Simulation summary

Cs2 I6 Ru1 (Fm-3m, No. 225), fixed Rb<sub>2</sub>RuI<sub>6</sub> cell
functional: LDA
calculated band gap: 0.00 eV

SrLa2HfO6 (R-3)
functional: DD-RSH-CAM
calculated band gap: 6.61 eV